Computed values

Q: What does GGA-PBEsol give for the (110) facet of WTaTi2N2 [P4mm, tetragonal] (6.5-Å-thick slab)?
A: The work function is 3.85 eV.

Q: What does HSE give for a sheet of Sb2Te3 [R-3m] (1 layer)?
A: The calculated smallest direct gap is 1.233 eV.

Q: What does HSEsol give for a neutral Al vacancy defect in AlInScN3 [P3m1, trigonal] (simulation box of 24 atoms) (remark: doubtful: the moment doesn't fit the electron count, so bands are partly filled on this k-mesh)?
A: The calculated widest gap near the Fermi level is 1.387 eV, the calculated gap between filled and empty levels is 0.000 eV, the net spin moment of the cell is 1.999 μB and the largest spin moment on one atom is 0.436 μB.

Q: What does vdW-DF2 give for a sheet of LiFeI4 [C2/m] (2 layers)?
A: The magnetic moment is 0.76 μB/atom.

Experiment gives CaB6 (Pm-3m) a work function of 2.86 eV (thermionic emission).
Task: estimate the HSE result for the (110) surface of CaB6 [Pm-3m] (14.7 Å film).
Answer: work function 5.11 eV

Task: estimate the GGA-PBEsol result for V substituting for Ti in half-Heusler TiPtSn [F-43m] (1 in 8).
Answer: net spin moment of the cell 1 μB and largest spin moment on one atom 1.295 μB

Task: estimate the RPBE result for a neutral Sn vacancy (3-fold site) in Sn2CGe [R3m] (28-atom cell).
Answer: density of states within about 0.4 eV of the Fermi level 0.283 states/eV per atom

Experimentally, the (110) surface of InP (F-43m) has a surface energy of 0.86 J/m² (single crystal, (110) face, indentation bend fracture).
Q: What does revTPSS give for the (110) facet of ZB InP (6.3-Å-thick slab) (remark: doubtful: it includes the strain energy of another functional's geometry)?
A: The surface energy is 0.63 J/m2.

Task: estimate the GGA-PBE result for the (100) surface of SnSb [I-4m2] (8.9 Å film) (remark: doubtful).
Answer: density of states within about 0.2 eV of the Fermi level 0.438 states/eV per atom

Task: estimate the GGA-PBE result for Mo3CrN4 [P-3m1] (remark: doubtful).
Answer: formation energy -0.41 eV/atom

Q: What does GGA-PBE give for Cu2CdSiSe4 [Pmn21, orthorhombic] (remark: doubtful: it includes the strain energy of another functional's geometry)?
A: The formation energy is -0.37 eV/atom.

Q: What does GGA-PBEsol give for a neutral Li vacancy defect in MgLiN [Pnma, orthorhombic] (simulation box of 24 atoms) (remark: doubtful: the moment doesn't fit the electron count, so bands are partly filled on this k-mesh)?
A: The net spin moment of the cell is 0.862 μB and the largest spin moment on one atom is 0.104 μB.

Q: What does PET-MAD-S 1.6+D3(BJ) (machine-learned potential) give for Bi2Sb2STe5 [C2/m]?
A: The volume is 32.5 Å³/atom.

Task: estimate the PBEsol+D3 result for ordered InSe0.5S0.5 [P-3m1, trigonal].
Answer: calculated band gap 0.49 eV

Q: What does SevenNet-l3i5 (machine-learned potential) give for Cs6O2ICl [P-6m2]?
A: The shear modulus (Hill average) is 3.35 GPa, the Young's modulus (Hill average) is 9.29 GPa, the highest zone-centre vibration of the computed cell is 247.0 cm⁻¹ and the Poisson's ratio (Hill average) is 0.389.

Q: What does GGA-PBEsol give for the (10-11) surface of 3R-CaSi2 [R-3m] (9.7 Å film)?
A: The surface energy is 1.04 J/m2.